Within scalar-relativistic r2SCAN, an isolated Sn⁰–La⁰ atom pair (lowest electronic state found, positive if the La end is positive) is found to have a dipole moment (2.4 Å apart) of 5.29 D and a dipole moment (2.6 Å apart) of 6.04 D.